DFT results

We ran MACE-MPA-0 (machine-learned potential) on the point defect Br_{I} (site 3 of 3) in monoclinic LuSbI6 (C2) (1 out of 24) (remark: doubtful: it includes the strain energy of another functional's geometry) and found that its substitution energy E_sub is -0.54 eV. When the point defect Te_{Cl} (next to 1 Na and 1 Sc) in rhombohedral NaScIn2Cl6 (R3) (1 out of 18) is calculated with DFT-LDA (remark: doubtful: it includes the strain energy of another functional's geometry), the substitution energy E_sub is 2.61 eV. We ran HSE06 hybrid DFT on Hg substituting for In (site 2 of 2) in Mg12PtIn3 (P4/mmm) (1 in 6) (remark: doubtful: it includes the strain energy of another functional's geometry) and found that its substitution energy E_sub is -0.24 eV. We ran DFT (PBEsol) on the point defect Sb_{Sn} (site 2 of 2) in tetragonal TaPd12Sn3 (P4/mmm) (1 out of 6) and found that its substitution energy E_sub is 0.70 eV. We ran DFT (PBEsol) on the point defect Ni_{Fe} in monoclinic CaFeSbO5 (C2/c) (1 out of 4) and found that its substitution energy E_sub is 1.93 eV. We ran vdW-DF3-opt1 on the point defect Mo_{Zn} in chalcopyrite zinc tin phosphide (I-42d) (1 out of 8) (remark: doubtful: it includes the strain energy of another functional's geometry) and found that its substitution energy E_sub is 1.73 eV. When the point defect N_{S} in trigonal TaSnS2Se2 (P-3m1) (1 out of 8) is calculated with DFT (PBEsol) (remark: doubtful: it includes the strain energy of another functional's geometry), the substitution energy E_sub is 1.97 eV. We ran r2SCAN meta-GGA on Mg substituting for Hf (15-fold site) in Hf3AlN (Cmcm) (1 in 18) and found that its substitution energy E_sub is 1.68 eV.